TaMn2 Laves phase
functional: BLYP
unit cell dimension a: 4.861 angstrom
length of lattice vector c: 8.024 angstrom
experiment: a = 4.864, c = 7.943 Å (C14)